DFT results

crystal  space group  theory  formation energy per atom [eV atom⁻¹]  experiment
hexagonal lithium peroxide  -  r²SCAN+rVV10  -1.57  formation enthalpy -633.9 kJ/mol (hexagonal, 298 K)
CuF$_{6}$V  No. 2  DFT (r2SCAN)  -2.66  -
PaRbSe$_{3}$  No. 62  r²SCAN+rVV10  -1.57  -
zinc aluminum telluride  No. 7  r²SCAN+rVV10  -0.55  -
Fe$_{5}$Li$_{2}$S$_{8}$  No. 1  DFT (r2SCAN)  -0.73  -
Ag$_{2}$GePbS$_{4}$  No. 31  DFT (r2SCAN)  -0.39  Ag2GePbS4 (phase not stated): formation enthalpy -303.6 kJ/mol, or -0.3933 eV/atom (298 K, saturated solid solution based on the compound, extrapolated from 240-290 C, EMF)
LaPdSi  No. 129  DFT (r2SCAN)  -0.83  -
F$_{2}$GaHO  No. 33  DFT (PBE)  -1.99  -
AlLiO$_{8}$Os$_{2}$  No. 65  DFT (r2SCAN)  -1.67  -
FeRh2  I4/mmm  DFT (r2SCAN)  -0.09  -
FeK$_{2}$Mn$_{2}$S$_{4}$  No. 37  DFT (PBE)  -0.86  -
chalcopyrite copper gallium diselenide  -  DFT (PBEsol)  -0.46  formation enthalpy -316.6 kJ/mol, or -0.8203 eV/atom